First-principles data

With r2SCAN, from the Fermi surface, we obtain for Nb2Ti2Ba3KO12 (space group No. 115) an average plasma frequency of 2.57 eV. With r2SCAN, from the Fermi surface, we obtain for W3Nb (space group No. 225) an average plasma frequency of 6.99 eV. With r2SCAN, from the Fermi surface, we obtain for LiMgHf (space group P4/nmm) an average plasma frequency of 3.58 eV. Calculations on Pr23Os7Tl4 (space group P63mc) with r2SCAN, from the Fermi surface yield an average plasma frequency of 0.85 eV. Calculations on Ga2Pt2Ge (space group No. 164) with r2SCAN, from the Fermi surface yield an average plasma frequency of 5.33 eV. With r2SCAN+rVV10, from the Fermi surface, we obtain for Sr14Ge11N6 (space group No. 59) an average plasma frequency of 1.90 eV. Calculations on Rh2W (space group No. 63) with r2SCAN, from the Fermi surface yield an average plasma frequency of 4.73 eV. Calculations on Cu12Al17 (space group I-43m) with r2SCAN, from the Fermi surface yield an average plasma frequency of 5.46 eV. Calculations on Al5ZnSi (space group No. 160) with r2SCAN, from the Fermi surface yield an average plasma frequency of 9.74 eV. Calculations on Ba3Ni2Ge2H3F (space group Imm2) with r2SCAN, from the Fermi surface yield an average plasma frequency of 2.90 eV. Calculations on SnCu2Li (space group No. 194) with r2SCAN, from the Fermi surface yield an average plasma frequency of 6.14 eV. Calculations on Y5CN4 (space group No. 139) with r2SCAN, from the Fermi surface yield an average plasma frequency of 2.57 eV. Calculations on filled skutterudite Fe4YP12 with r2SCAN, from the Fermi surface yield an average plasma frequency of 1.60 eV. Calculations on Ni17Ti6Si7 (space group No. 225) with r2SCAN, from the Fermi surface yield an average plasma frequency of 1.84 eV. Calculations on ZrScTe3 (space group No. 44) with r2SCAN, from the Fermi surface yield an average plasma frequency of 3.11 eV. With r2SCAN, from the Fermi surface, we obtain for Tl3CdNa4 (space group No. 115) an average plasma frequency of 3.53 eV.